Computed values

Task: estimate the r²SCAN+rVV10 result for In2Bi (P6_3/mmc).
Answer: spin polarisation of the current, negative for the minority spin 0.00 %, root-mean-square Fermi velocity 10.71 10⁵ m/s, lowest plasma frequency of any direction 6.40 eV, resistivity times mean free path 13.6 10⁻¹⁶ Ω m², resistivity times mean free path, along the best axis 13.3 10⁻¹⁶ Ω m² and resistivity times mean free path, along the worst axis 13.8 10⁻¹⁶ Ω m²

Task: estimate the r2SCAN result for CaNiGe2 (Cmcm).
Answer: spin polarisation of the current, negative for the minority spin 0.00 %, lowest plasma frequency of any direction 3.78 eV, highest plasma frequency of any direction 5.52 eV, resistivity times mean free path 13.9 10⁻¹⁶ Ω m², resistivity times mean free path, along the best axis 10.5 10⁻¹⁶ Ω m² and resistivity times mean free path, along the worst axis 20.6 10⁻¹⁶ Ω m²